Pt3ZnPb2 [Cmcm]; SevenNet-l3i5 (machine-learned potential) (remark: doubtful: it relaxed to a cell whose proportions differ from the given one's by over 8%); volume: 21 Å³/atom
trigonal PbZr₂SrBa₂O₉ [P3̄m1, trigonal]; HSE06; volume: 15 Å³/atom
orthorhombic ZrHfAs₂S₂ [Imm2, orthorhombic]; r2SCAN; volume: 19 Å³/atom
Al3InN4 [Amm2]; r2SCAN; volume: 12 Å³/atom
Sc3BiS6 [P21/m]; r2SCAN+rVV10; volume: 21 Å³/atom
monoclinic Cs₂CdPbO₄ (cesium cadmium lead oxide) [P2/m, monoclinic]; r2SCAN; volume: 18 Å³/atom
Sr2Pd6Cu3Ag [P-6m2]; PBEsol; volume: 18 Å³/atom
tetragonal W-Pd-Cu compound WPd₅Cu₄ [P4/mmm, tetragonal]; PBEsol; volume: 13 Å³/atom
rhombohedral Au₃Sb₂ (gold antimonide) [R3̄m, rhombohedral]; SevenNet-0 (machine-learned potential) (remark: doubtful: it relaxed to a cell whose proportions differ from the given one's by over 8%); volume: 23 Å³/atom
rhombohedral Y₃ScO₆ (yttrium scandium oxide) [R3̄, rhombohedral]; PBEsol; volume: 14 Å³/atom
monoclinic Zr₃Ti₅Si₄ (zirconium titanium silicide) [Pm, monoclinic]; PET-OMat-S (machine-learned potential); volume: 17 Å³/atom
tetragonal Sr₄SbTe₂Cl [I4/mmm, tetragonal]; HSE06; volume: 36 Å³/atom